Calculated properties

Task: estimate the r²SCAN, from the Fermi surface result for rhombohedral In3SnO6 (space group R-3).
Answer: ⟨ħω_p⟩ 3.58 eV

Q: What does r²SCAN give for monoclinic GaAlS3 (space group Cc)?
A: The volume is 22.0 Å³ per atom.

Task: estimate the HSE result for monoclinic Ga2AlO4 (space group C2/m).
Answer: calculated electronic band gap 4.26 eV

Q: What does Boltzmann equation in r²SCAN give for orthorhombic Cu2BeSiS4 (space group Pmn21) (temperature: 300)?
A: The κ_l,avg at T = 300 K (r²SCAN) is 9.66 W/mK, the smallest eigenvalue of the κ_L tensor at 300 K (r2SCAN-BTE) is 8.37 W/mK, the r2SCAN Boltzmann-transport lattice thermal conductivity anisotropy (highest/lowest direction) at 300 K is 1.26, the mode-averaged phonon linewidth normalized by frequency at 300 K with the r2SCAN meta-GGA is 1.9 % and the ratio of coherence conductivity κ_c to total lattice thermal conductivity κ_L at 300 K (BTE with the r2SCAN functional) is 1.81 %.